Calculated properties

compound & symmetry & system & functional & remark & result \\
\hline
rhombohedral barium titanate & - & (10$\bar{1}$0)-plane biaxial strain: +0.8% & rigid-ion Morse (force field) & doubtful & E$_{strain}$ 1.582 meV/atom; mean in-plane stress σ$_{∥}$ (positive = tensile) 2.454 GPa \\
Sn$_{9}$Si$_{7}$ & #8 & (001)-plane biaxial strain: +1.2% & MACE-MPA-0+D3(BJ) (machine-learned potential) & - & E$_{strain}$ 1.741 meV/atom; mean in-plane stress σ$_{∥}$ (positive = tensile) 0.839 GPa \\
In$_{3}$AlO$_{6}$ & #146 & (11$\bar{2}$0)-plane biaxial strain: +0.5% & r²SCAN & - & E$_{strain}$ 0.384 meV/atom; mean in-plane stress σ$_{∥}$ (positive = tensile) 1.398 GPa \\
iron(III) tantalate & #14 & -1.2% [100] uniaxial strain & PET-OMat-S (machine-learned potential) & - & E$_{strain}$ 0.758 meV/atom; uniaxial normal stress (compression negative) -1.938 GPa \\
Si2CGe & P-4m2 & +2% biaxial strain in the (001) plane, other dimensions held & PET-OMat-S (machine-learned potential) & - & E$_{strain}$ 8.437 meV/atom; mean in-plane stress σ$_{∥}$ (positive = tensile) 4.278 GPa \\
Ti2SiGe & Pmmm & +1% biaxial strain in the (001) plane & PBE & doubtful & E$_{strain}$ 1.960 meV/atom \\
WMo$_{3}$N$_{4}$ & #10 & (010)-plane biaxial strain: -1.2% & PET-OMAD-S (machine-learned potential) & - & E$_{strain}$ 4.988 meV/atom; mean in-plane stress σ$_{∥}$ (positive = tensile) -6.973 GPa \\
CaMg$_{4}$Y & #187 & (0001)-plane biaxial strain: -0.8% & r²SCAN & doubtful: it includes the strain energy of another functional's geometry & E$_{strain}$ 2.511 meV/atom \\
HfZr2CN2 & P3m1 & -1.2% uniaxial strain along [0001] & PET-OMAD-S (machine-learned potential) & - & E$_{strain}$ 1.691 meV/atom; uniaxial normal stress (compression negative) -3.682 GPa \\
HZO & #115 & +1% [110] uniaxial strain & PBE & - & E$_{strain}$ 1.384 meV/atom; uniaxial normal stress (compression negative) 4.008 GPa \\
SnGe3Si2N8 & Imm2 & -1% biaxial strain in the (001) plane & PET-OMat-S (machine-learned potential) & - & E$_{strain}$ 2.296 meV/atom; mean in-plane stress σ$_{∥}$ (positive = tensile) -3.689 GPa \\
palladium diselenide & #205 & (111)-plane biaxial strain: +0.8% & PET-MAD-S 1.6 (machine-learned potential) & - & E$_{strain}$ 0.843 meV/atom; mean in-plane stress σ$_{∥}$ (positive = tensile) 0.823 GPa \\
Si3Ge2Sn & P3m1 & -1% uniaxial strain along [0001] & CHGNet 0.3.0 (machine-learned potential) & - & E$_{strain}$ 0.293 meV/atom; uniaxial normal stress (compression negative) -0.337 GPa \\
Ag7Cd & Cmmm & +2% biaxial strain in the (010) plane, other dimensions held & PBEsol & doubtful & E$_{strain}$ 9.451 meV/atom \\
2H-silicon carbide & - & (11$\bar{2}$0)-plane biaxial strain: +2% & MACE-MPA-0 (machine-learned potential) & - & E$_{strain}$ 13.64 meV/atom; mean in-plane stress σ$_{∥}$ (positive = tensile) 10.04 GPa \\
Mg2InVO6 & Cc & +3% biaxial strain in the (001) plane & r²SCAN & - & E$_{strain}$ 9.743 meV/atom; mean in-plane stress σ$_{∥}$ (positive = tensile) 4.064 GPa \\
GeSiS4 & I-4 & +3.6% uniaxial strain along [110], other dimensions held & PBE & - & E$_{strain}$ 3.145 meV/atom; uniaxial normal stress (compression negative) 1.107 GPa \\
Ti$_{3}$Te$_{4}$ & #12 & (001)-plane biaxial strain: -0.5% & PET-OMat-S (machine-learned potential) & - & E$_{strain}$ 0.354 meV/atom; mean in-plane stress σ$_{∥}$ (positive = tensile) -0.467 GPa \\
BiSbTe3 & R3m & +1.5% uniaxial strain along [1-100] & PBE+D3(BJ) & - & E$_{strain}$ 1.121 meV/atom; uniaxial normal stress (compression negative) 0.739 GPa \\
InGa$_{3}$O$_{6}$ & #146 & ε$_{biax}$ = -2.4% in the (0001) plane, all other strains zero & PET-OMAD-S (machine-learned potential) & - & E$_{strain}$ 20.19 meV/atom; mean in-plane stress σ$_{∥}$ (positive = tensile) -13.59 GPa \\
CdZnSSe & #156 & (0001)-plane biaxial strain: +1% & PBEsol & - & E$_{strain}$ 1.506 meV/atom; mean in-plane stress σ$_{∥}$ (positive = tensile) 1.010 GPa \\
Na$_{3}$OCl & #221 & (001)-plane biaxial strain: +2% & LDA & - & E$_{strain}$ 3.829 meV/atom; mean in-plane stress σ$_{∥}$ (positive = tensile) 1.820 GPa \\
VCrCl$_{6}$ & - & ultrathin sheet, uniaxial strain of +0.5% in the sheet plane, transverse to the shortest primitive vector & PBEsol & doubtful: the cells may differ in a second way, such as a distortion that only some of them made, so their differences needn't come from the stated change & E$_{strain}$ -0.354 meV/atom; σ$_{2D}$ (uniaxial, tensile positive) 0.249 N/m \\
Cd$_{2}$SeTe & #160 & (0001)-plane biaxial strain: +1.5% & r2SCAN+D4 & - & E$_{strain}$ 3.361 meV/atom; mean in-plane stress σ$_{∥}$ (positive = tensile) 1.145 GPa \\